First-principles data

Q: What does r²SCAN give for Zn2GaAsO6 (C2/c, no. 15)?
A: The zz component of the Zn electric-field-gradient tensor in its principal axis system is -2.25 ×10²¹ V/m², the ηQ(Zn) is 0.48, the absolute value of eQV_zz/h at the zinc nucleus is 6.63 MHz, the maximum zinc nuclear quadrupole resonance (NQR) frequency is 1.91 MHz, the zz component of the Ga electric-field-gradient tensor in its principal axis system is 6.02 ×10²¹ V/m² and the ηQ(Ga) is 0.03.